{"formula": "freestanding ZrO2 membrane with (110) faces and 4 cation layers, derived from the centrosymmetric Pbcn polymorph", "case": "H2O adsorbed on both surfaces at 2 per 39 Å² each, indexed to lattice parameters 5.0, 5.6 and 5.2 Å", "xc": "r²SCAN+rVV10", "remark": "not checked against measurements; the Pbcn crystal isn't quite a minimum; it may have no barrier to the lower form; only metastable", "vertical distance from cation layer 1 to cation layer 2, counted from the surface and averaged over the upper and lower faces [Å]": 3.607, "vertical distance from cation layer 2 to cation layer 3, counted from the surface and averaged over the upper and lower faces [Å]": 3.640}
{"formula": "amorphous In-Ga-Zn oxide (In:Ga:Zn = 3:1:2)", "case": "O atom (bonded to 1 In, 1 Ga and 2 Zn at 1.95 to 2.22 Å), defect-free, quenched sample 3", "xc": "r²SCAN with semicore states", "remark": "such values missed their lab check; a learned potential made the glass", "nuclear quadrupole coupling constant C_Q of ¹⁷O [MHz]": -2.62}
{"formula": "quartz (SiO2)", "sg": "P3221, No. 154", "case": "nearest-neighbor V_O–As_Si pair, lowest-energy configuration for each charge state", "xc": "DD-r²SCAN", "remark": "not checked against measurements", "acceptor ionization energy (0/−) [eV]": 7.36, "shift per unit pressure of the (0/-1) defect level measured from the valence band edge, E_T − E_V [meV/GPa]": 39, "rate of change with pressure of E_C − E_T for the (0/-1) level [meV/GPa]": 90}
{"formula": "Ru_4 on O-terminated TiN(111), O filling every site of the next N layer", "case": "lowest-energy structure lying parallel to the surface", "xc": "r²SCAN+rVV10", "remark": "an idealized termination", "minimum intra-cluster Ru-Ru bond length [Å]": 2.23, "shortest distance to a surface O atom [Å]": 1.97, "net Bader charge of the cluster [e]": 1.49, "cluster net spin magnetic moment from Hirshfeld analysis [μ_B]": 0.3, "cluster adhesion energy referenced to the unrelaxed gas-phase cluster in its supported shape (positive means bound) [eV]": 4.17}